DFT results

Q: What does DD-PBE0 on HSE06 geometries give for the Na_Mg–V_Mg center in MgO (charge +1, spin 2, about C2v symmetry, nucleus: Na with 6 O at 2.21 to 2.25 Å, part of the defect, 2.25 Å from the atom with the most spin)?
A: The quadrupole coupling eQVzz/h of ²³Na is -2.41 MHz and the net spin on the atom (in its Voronoi cell) is -0.002 electrons.

Q: What does HSE06 give for Na_In in InP (charge -1, spin 1/2, about C3v symmetry, nucleus: Na with 4 P at 2.66 to 2.79 Å, part of the defect, 2.79 Å from the atom with the most spin)?
A: The quadrupole coupling eQVzz/h of ²³Na is 2.83 MHz, the field-gradient asymmetry η is 0.00, the net spin on the atom (in its Voronoi cell) is 0.057 electrons and the net p spin on the atom (in its PAW sphere) is 0.007 electrons.